First-principles data

compound & system & method & remark & mean Zr nearest-neighbour bond length [Å] & minimum nearest-neighbor bond length d$_{min}$ of Zr [Å] & max. Zr NN distance [Å] & Zr off-center displacement [Å] & average nearest-neighbor distance of the replaced atom in the undoped crystal [Å] \\
\hline
MgZnO$_2$:Zr (Pmc2₁, No. 26) with Zr substituting for 3.12% of the Mg (6.6×10²⁰ cm⁻³) & ordered alloy, periodic array of neutral dopants, at the undoped r2SCAN lattice, site symmetry m & DFT (r2SCAN) & not checked against measurements & 1.986 & 1.981 & 1.993 & 0.12 & 1.964 \\
α-Ga2O3 (R-3c) with Zr on 1.56% of the Ga sites (6.5×10²⁰ cm⁻³) & periodic array of neutral dopants, at the undoped r2SCAN lattice, site symmetry 3 & DFT (r2SCAN) & not checked against measurements & 2.082 & 2.003 & 2.160 & 0.06 & 1.999 \\